Calculations on Mg on Ga's site near the interface of Al2O3 on GaN(0001) (6.2 Å into the GaN from interface 1, the Ga face, (0001), of GaN against Al2O3) with HSE06 (remark: one site in one model; shallow levels aren't counted) yield a thermodynamically stable charge state for E_F at the GaN valence band maximum of 0.00 e and a favored charge state under n-type-limit conditions, E_F = E_C of GaN of -1 e.
Calculations on H_i near the Si3N4/GaN interface, both polar faces of GaN (Si3N4 on N-face GaN(000-1), interface 2, 2.5 Å deep in the GaN, 1 N neighbours for q = +1, 2 Ga for q = -1) with HISS (remark: one site in one model; shallow levels aren't counted) yield a thermodynamically stable charge state for E_F at the GaN valence band maximum of 1 e and a favored charge state under n-type-limit conditions, E_F = E_C of GaN of -1 e.
With TASK, we obtain for an H interstitial near where SiO2 meets the (1-100) face of GaN (on the a-SiO2 side, 4.6 Å from interface 1, bonds: 1 O at charge +1, 1 Si at charge -1) (remark: one site in one model; shallow levels aren't counted; its depth differs with its charge) a thermodynamically stable charge state for E_F at the GaN valence band maximum of 1 e and a favored charge state under n-type-limit conditions, E_F = E_C of GaN of -1 e.
Calculations on a Ga vacancy near the interface of a HfO2 layer on a GaN(0001) substrate (0.9 Å into the GaN from interface 1 (Ga-face (0001) GaN against HfO2), site bonded to 3 N + 1 O) with HSE06 (remark: one site in one model; shallow levels aren't counted; the defect moves or rebonds away from this site; includes a wider rearrangement of the stack) yield a thermodynamically stable charge state for E_F at the GaN valence band maximum of 4 e and a favored charge state under n-type-limit conditions, E_F = E_C of GaN of -3 e.